Compound  Symmetry  Case  Method  Remark  Result
ZrTi$_4$NbN$_6$  P3m1  -  r2SCAN+SOC  -  near-Fermi-level density of states (DOS, window half-width ≈ 0.4 eV) 0.405 states/eV per atom
Ba$_2$TiRuO$_6$  P4/mmm  neutral titanium antisite on the ruthenium site, periodic cell with 40 atoms  optB88-vdW  -  near-Fermi-level density of states (DOS, window half-width ≈ 0.4 eV) 0.360 states/eV per atom
silver zinc phosphate (AgZnPO$_4$)  I-4  -  r2SCAN  doubtful  hole effective mass (harmonic mean over directions) 4.244 m_e
MgScAu  P-62m  Zn substituting for Au (next to 3 Mg and 6 Sc), 1 in 9  PBEsol  -  near-Fermi-level density of states (DOS, window half-width ≈ 0.4 eV) 0.806 states/eV per atom
TlCrOsO6  P312  (11-20) surface, 5.1 Å film  r2SCAN  -  largest atomic spin magnetic moment 1.136 Bohr magnetons
KNaMg$_2$Bi$_2$  P4mm  neutral vacancy on the potassium sublattice, 24-atom supercell, referenced to the pure elements  HSE06  doubtful: it includes the strain energy of another functional's geometry  formation enthalpy 1.94 eV
Fe$_4$Pd$_4$Ni$_5$  I4/m  -  EAM (force field)  -  bulk modulus B 150 GPa
YFe$_2$O$_4$  C2/m  neutral vacancy on the yttrium sublattice, 28-atom supercell, referenced to the pure elements  HSE06  doubtful: it includes the strain energy of another functional's geometry  formation enthalpy 7.87 eV
rocksalt scandium monosulfide  -  -  optB88-vdW  -  near-Fermi-level density of states (DOS, window half-width ≈ 0.4 eV) 0.577 states/eV per atom
RbSrSb (100) surface  P4/nmm  8.4 Å thick layer  rSCAN  -  electron affinity (EA) 2.55 eV
BaYb$_2$NiO$_5$  -  (100) thin film, thickness of about 7 Å, with substitution of the outermost Ni by Mn  PBEsol+SOC  doubtful; 4f moments left out  near-Fermi-level density of states (DOS, window half-width ≈ 0.2 eV) 0.418 states/eV per atom; largest atomic spin magnetic moment 3.275 Bohr magnetons; maximum on-site orbital magnetic moment (absolute value) 0.044 Bohr magnetons
Ca2Cu3ZnGa4  P-4m2  neutral Zn-on-Ga antisite (site 1 of 3), 30-atom cell  r2SCAN+D3(BJ)  -  near-Fermi-level density of states (DOS, window half-width ≈ 0.4 eV) 0.388 states/eV per atom